DFT results

| formula | system | method | dTS(H-H) for the new bond [Å] | TS bond length of the scissile C-H bond [Å] | lower bound for the imaginary frequency ν‡ at the saddle point [cm-1] |
|---|---|---|---|---|---|
| (101)-oriented alpha-cristobalite SiO₂ with a silanol number of 4.9 OH/nm2 (all single silanols) | reaction O-GaEt2* + H → O-GaEt(CH2CH2)* + H2 (hydrogen abstraction by a radical; following O-H* + GaEt3 → O-GaEt2* + C2H6; the grafted Ga is bonded to one O and one OH of the surface), 1.63 nm² cell | r²SCAN+rVV10 | 0.98 | 1.30 | 1029 |